Simulation summary

PBEsol run on (10-11) ZrRuSi surface (P-62m) finished: surface formation energy = 2.55 J/m2